Calculated properties

LAK on r2SCAN geometries predicts that an In atom (bonded to 4 O and 1 H; to 5 O without the defect; 2.29 Å from the defect) at an O vacancy holding one H (charge +1; as H on metal; the missing O was bonded to 3 In; nearest metals In at 2.0 Å, In at 2.2 Å, In at 2.3 Å, Ga at 3.2 Å and Zn at 3.6 Å) in a-InGaZnO<sub>4</sub> at a low density of 4.75 g/cm³ (remark: such values missed their lab check, which had only other elements; a learned potential made the glass) has a ¹¹⁵In C_Q of -388 MHz.